dual cation-doped m-ZrO₂ (P21/c) with Al on 12.5% and Ge on 6.25% of cation sites and charge-compensating vacancies on 3.12% of O sites, stress-free, one quasi-random Zr26Al4Ge2O62 cell / HSE06 (remark: not checked against measurements) / min(a_pc, b_pc, c_pc): 5.108 angstrom / b_pc (a_pc ≤ b_pc ≤ c_pc): 5.110 angstrom / longest pseudocubic lattice parameter: 5.304 angstrom
slab model of the orthorhombic Pca21 ZrO₂ (101) surface (free-standing, 8 cation layers), polar axis c, with 1 × (3 O replaced by 2 N) on each face per 37 Å² cell, faces named by its polarization as cut / r2SCAN+rVV10 (remark: not checked against measurements; the film left that phase as it relaxed, and what it became depends on the search) / interplanar spacing of cation planes 7 and 8, indexed from the surface the polarization points toward: 1.391 angstrom
amorphous GaZnO_x (Ga/Zn = 1/2), Ga atom (bonded to 4 O at 1.80 to 1.88 Å), defect-free, quenched sample 2 / r2SCAN with semicore states (remark: such values missed their lab check; a learned potential made the glass) / ⁷¹Ga quadrupole coupling C_Q (eQV_zz/h): -16.5 MHz
amorphous HfO₂ with 6.7 OH/nm², reaction O-H* + HfCp(NMe2)3 → O-Hf(C5H5)(NMe2)2* + HNMe2 (HfCp(NMe2)3 = (cyclopentadienyl)tris(dimethylamido)hafnium) at a full inhibitor layer of butanoic acid (bound by nPrCOOH + OH* → C4H7O2* + H2O; 5.0 per nm²), 1.19 nm² cell, gas at 10 Pa / transition-state theory on ωB97M-V//r2SCAN+rVV10 (remark: not checked against measurements; from a constrained structure, not a true saddle; one patch of a glass that a learned potential made; the final products' energy is unknown; with estimated vibrations) / log10 of the net turnover frequency in s⁻¹ at 150 °C, neglecting competing reactions: -98.4 / log10 of the net turnover frequency in s⁻¹ at 250 °C, neglecting competing reactions: -80.9 / log10 of the net turnover frequency in s⁻¹ at 350 °C, neglecting competing reactions: -69.1
Ru(PF₃)* dissociation into Ru* and PF₃* on O-precovered Ru(0001) (9.8 O/nm²), 1.02 nm² cell / r2SCAN+rVV10//rev-vdW-DF2 (remark: the same calculation in rev-vdW-DF2 missed its lab check on clean surfaces' barriers; the barrier may be too high, as the path starts above the reactants' lowest state; the saddle has no imaginary mode on a rigid slab; the clean surface's value is doubtful) / change in transition-state energy from the clean surface, with both energies relative to the gas: 1.48 eV
interstitial H2O (molecular or as 2 OH) in a-In-Ga-Zn-O with In:Ga:Zn = 2:1:1, at a site beside a void where it rests at charge 0 as two hydroxyls, with O bonded to Ga at 1.86 Å, Zn at 1.95 Å, and O bonded to Ga at 2.03 Å, Zn at 2.05 Å, In at 2.21 Å / r2SCAN (remark: a learned potential made the glass; not checked against measurements, and a related check on crystals missed; one site in one model) / energy of the dissociated state (two OH groups) relative to the molecular state: -0.66 eV
Mo [Im-3m], B interstitial (Bᵢ) / r2SCAN / relaxation volume V_rel calculated with a supercell of 216 lattice sites: 10.1 Å^3 / distance from the point-defect atom to the closest molybdenum atom: 1.99 angstrom / Bader net charge of the boron atom forming the defect: -1.10 e
additional N atom in a-Ti₃₇Al₂₇C₃₆, in one cell, at the most stable site, with nearby atoms Al 1.93, Ti 2.08, Ti 2.10, Ti 2.17, Ti 2.24, Ti 2.25 Å away / r2SCAN (remark: a learned potential made the glass) / N net atomic charge (Bader partitioning): -2.02 e / approx. partial volume V_N: 2.4 Å^3 / maximum host-atom displacement (Ti atom): 1.20 angstrom
silicon (100)-(2×1) surface passivated with one NH₂ and one H per dimer, NH₂ groups in a line on one side of the dimer row, reaction N-H* + HfCl4 → N-HfCl3* + HCl (first ligand exchange), 1.18 nm² cell / transition-state theory on ωB97M-V//r2SCAN+rVV10 (remark: r2SCAN+rVV10 missed its lab check on barriers; a higher saddle may lie on the way; the products lie above the transition state) / log10 of the rate constant in s⁻¹ from the adsorbed state at 100 °C: -4.8 / log10 of the rate constant in s⁻¹ from the adsorbed state at 200 °C: -1.1 / log10 of the rate constant in s⁻¹ from the adsorbed state at 300 °C: 1.4 / log10 of the rate constant in s⁻¹ from the adsorbed state at 400 °C: 3.1
amorphous In-Ga-Zn oxide (In:Ga:Zn = 2:3:1), O atom (bonded to 1 In and 2 Ga at 1.80 to 2.19 Å), defect-free, quenched sample 1 / r2SCAN with semicore states (remark: such values missed their lab check; a learned potential made the glass) / electric quadrupole coupling constant C_Q of the O-17 nucleus: 4.38 MHz
NH₂/NH-terminated amorphous Si₃N₄ (4.3 NH₂/nm², 4.3 NH/nm²), tetraisopropoxohafnium adsorbed, 2.33 nm² cell / optB88-vdW//r2SCAN+rVV10 (remark: not checked against measurements; one patch of a glass that a learned potential made; the slab has a lower form) / E_ads of the molecule (negative = bound): -2.18 eV
aqueous conversion of [TiO(C4H2O4)(H2O)3] (distorted octahedral, singlet, ligand bound by 2 carboxyl O) to [TiO(C4H3O4)(OH)(H2O)3] (octahedral, singlet, ligand bound by 1 carboxyl O, protonated at carboxyl O), balanced by liquid water; ligand, in any protonation state: maleate / LC-ωPBE-D3(BJ)/SMD//B3LYP-D4 with no outer waters (remark: not checked against measurements) / change in standard Gibbs free energy at 25 °C: 17.9 kJ/mol